Calculated properties

| formula | symmetry | case | theory | surface energy [J m⁻²] |
|---|---|---|---|---|
| (001) Sc₂AlN₃ surface | C2/m | d_slab = 17.7 Å | DFT-r2SCAN | 2.17 |
| vanadium(IV) oxide(R) | - | (100) facet, d_slab = 9.2 Å | DFT-PBE | 0.46 |